Computed values

Task: estimate the LDA result for ZrAgZnSn (No. 47).
Answer: density of states within about 0.4 eV of the Fermi level 0.369 states/eV per atom